Calculated properties

ωB97X-D3(BJ) gives the transition state of the gas-phase ligand exchange Mo(CH3)3Cl2 + Al(CH3)3 → Mo(CH3)4Cl + Al(CH3)2Cl (doublet path) an unsigned imaginary frequency νi of 79 cm^-1, a Hirshfeld charge of the first reactant fragment of 0.24 e and a Nα − Nβ on the first reactant fragment of 0.99.
ωB97X-D3(BJ) gives the transition state of the gas-phase protolysis MnCp2 + PH3 → Mn(PH2)Cp + CpH (sextet path) an unsigned imaginary frequency νi of 1241 cm^-1, a Hirshfeld charge of the first reactant fragment of 0.02 e and a Nα − Nβ on the first reactant fragment of 4.89.